Computed values

Compound	Symmetry	Method	Remark	Highest zone-center phonon [cm-1]
tetragonal Cs4SSe	#123	r2SCAN meta-GGA	without LO-TO splitting	152